Simulation summary

Rb2Np3IrO12 (No. 166) by r²SCAN => volume 17.4 Å³ per atom
YCoSn2 (No. 2) by r²SCAN => volume 22.1 Å³ per atom
Li3Bi2ScS6 (No. 12) by r²SCAN => volume 20.4 Å³ per atom
Ba5SrPt4 (C2/m) by r²SCAN => volume 38.6 Å³ per atom
YMnSiN (No. 129) by r²SCAN => volume 14.2 Å³ per atom
Li3FeIn2O6 (No. 12) by r2SCAN+U => volume 10.3 Å³ per atom
RhPd3 (No. 221) by r²SCAN => volume 14.8 Å³ per atom
Y2HfNiCu2Al3 (No. 38) by r²SCAN => volume 17.8 Å³ per atom